DFT results

CaLa2Se4 in I-42d | DFT-r2SCAN | calculated bandgap energy 2.2 eV
MoTe in P6$_3$/m | DFT-PBEsol | calculated bandgap energy 0.0 eV
Ge$_3$SbTe$_5$Tl in Cm | r2SCAN+rVV10 | calculated bandgap energy 0.1 eV
MgZn2Se3 in Cc | r2SCAN+rVV10 | calculated bandgap energy 2.3 eV